First-principles data

With rev-vdW-DF2, we obtain for the CoPdSb2 (10-10) surface (P-3m1) (t_film = 17.1 Å) a mean density of states in a window of roughly ±0.2 eV centred on EF of 0.648 states/eV per atom.
With N12, we obtain for the Pd4Ni2Ge2Si (010) surface (Amm2) (t_film = 5.4 Å) a mean density of states in a window of roughly ±0.2 eV centred on EF of 0.450 states/eV per atom.
Calculations on the Ti4Ru (11-20) surface (R-3m) (t_film = 6.6 Å) with r²SCAN+SOC yield a mean density of states in a window of roughly ±0.2 eV centred on EF of 1.396 states/eV per atom.
With BLYP, we obtain for VNiGe (P21/m) a mean density of states in a window of roughly ±0.2 eV centred on EF of 0.586 states/eV per atom.
Calculations on Sc3RuPt2 (P-3m1) with optB86b-vdW yield a mean density of states in a window of roughly ±0.2 eV centred on EF of 0.609 states/eV per atom.
Calculations on SrPd2In (R-3m) with DFT-PBEsol yield a mean density of states in a window of roughly ±0.2 eV centred on EF of 0.489 states/eV per atom, a GH of 26.48 GPa, a Young's modulus (Voigt–Reuss–Hill average) of 68.37 GPa, an elastic stiffness constant C11 of 133.3 GPa, an elastic stiffness constant C12 of 63.21 GPa and an elastic stiffness constant C13 of 22.07 GPa.
Calculations on V2MoCr (P4/mmm) with DFT-PBEsol yield a mean density of states in a window of roughly ±0.2 eV centred on EF of 0.783 states/eV per atom and an average electron speed at the Fermi level of 5.081 10⁵ m/s.
With DFT-PBEsol, we obtain for the (100) surface of Ti3CN2 (P4/nmm) (9.0 Å film) a mean density of states in a window of roughly ±0.2 eV centred on EF of 0.408 states/eV per atom.
Calculations on SrZn2Al5 (Immm) with vdW-DF3-opt2 yield a mean density of states in a window of roughly ±0.2 eV centred on EF of 0.266 states/eV per atom.
Calculations on Ni2CuAl (I4/mmm) with r²SCAN+rVV10 yield a mean density of states in a window of roughly ±0.2 eV centred on EF of 0.306 states/eV per atom and an average electron speed at the Fermi level of 7.067 10⁵ m/s.
With r²SCAN+SOC, we obtain for TiAu4 (I4/m) a mean density of states in a window of roughly ±0.2 eV centred on EF of 0.626 states/eV per atom.
With DFT (r2SCAN), we obtain for InAl2NAs2 (Cm) a mean density of states in a window of roughly ±0.2 eV centred on EF of 0.038 states/eV per atom.
Calculations on the (010) surface of HfSb2 (Pnnm) (18.7 Å film) with SG4 yield a mean density of states in a window of roughly ±0.2 eV centred on EF of 0.498 states/eV per atom.
With r²SCAN+rVV10, we obtain for the Sr2Pd2Ga (100) surface (Immm) (t_film = 8.6 Å) a mean density of states in a window of roughly ±0.2 eV centred on EF of 0.618 states/eV per atom.
Calculations on the Y4Co4Ga (010) surface (C2/m) (t_film = 6.0 Å) with DFT-PBEsol yield a mean density of states in a window of roughly ±0.2 eV centred on EF of 1.099 states/eV per atom, a spin polarisation near the Fermi level of -28.41 % and a highest spin moment of any atom of 0.926 Bohr magnetons.
With r²SCAN+SOC, we obtain for the Hf2In5 (100) surface (P4/mbm) (t_film = 15.3 Å) a mean density of states in a window of roughly ±0.2 eV centred on EF of 0.669 states/eV per atom.
With DFT-PBEsol, we obtain for the (11-20) surface of RuRh3Co2 (P3m1) (4.0 Å film) a mean density of states in a window of roughly ±0.2 eV centred on EF of 1.655 states/eV per atom, a spin polarisation near the Fermi level of -8.88 % and a highest spin moment of any atom of 1.974 Bohr magnetons.
Calculations on the CaLa (110) surface (P4/nmm) (t_film = 10.5 Å) with DFT (r2SCAN) (remark: doubtful) yield a mean density of states in a window of roughly ±0.2 eV centred on EF of 1.369 states/eV per atom.
With HSEsol, we obtain for the ZrGe (001) surface (Pnma) (t_film = 10.7 Å) a mean density of states in a window of roughly ±0.2 eV centred on EF of 0.376 states/eV per atom.
With r²SCAN+rVV10, we obtain for the Sc2BiO (100) surface (P4/nmm) (t_film = 10.5 Å) a mean density of states in a window of roughly ±0.2 eV centred on EF of 0.561 states/eV per atom.
With r²SCAN+SOC, we obtain for the Pt5Zn2Al (100) surface (Pbam) (t_film = 5.4 Å) (remark: doubtful) a mean density of states in a window of roughly ±0.2 eV centred on EF of 0.481 states/eV per atom.
With hybrid DFT (HSE06), we obtain for the (110) surface of VNi5 (C2/m) (12.5 Å film) a mean density of states in a window of roughly ±0.2 eV centred on EF of 0.517 states/eV per atom.
Calculations on a (100) slab of CaPdAuGa2 (ca. 8 Å thick, in the ordered crystal's own setting) with WC (remark: doubtful) yield a mean density of states in a window of roughly ±0.2 eV centred on EF of 0.637 states/eV per atom.
Calculations on a sheet of MoVS3Se (Cm) (1 layer) with vdW-DF3-opt1 yield a mean density of states in a window of roughly ±0.2 eV centred on EF of 0.613 states/eV per atom.